First-principles data

GGA-PBEsol gives Sn4SeS4 (I4/m) a V/N of 24.4 A^3/atom. HSE predicts that a (110) film of MgAg2Cu (t ≈ 11 Å, outermost Ag atoms replaced with Li) has a work function Φ of 3.68 eV. MACE-MPA-0 (machine-learned potential) gives Cs2IrCl4IBr (I4mm, #107) a V/N of 36.2 A^3/atom. r²SCAN+D3(BJ)-ATM gives sulfur-site arsenic (site 2 of 2) in ZnIn2S2Se2 (P1, #1) (substituted fraction x = 1/10) a total spin magnetic moment of the cell of 1 μ_B and a largest atomic spin magnetic moment of 0.422 μ_B. HSE12 predicts that a (001) film of columbium (Nb) (t ≈ 14 Å, outermost Nb atoms replaced with Ti) has a computed band-gap energy of 0.00 eV. BEEF-vdW gives Pt8ZrSn7 (P-6m2, #187) (far configuration) a density of states within about 0.4 eV of the Fermi energy of 0.437 states/eV per atom. MACE-MPA-0 (machine-learned potential) gives TaWN (P31m) a ΔHf of -0.53 eV atom⁻¹. r²SCAN gives YGaCO (C2/m, #12) a direction-averaged hole mass mh (harmonic mean) of 0.290 mₑ.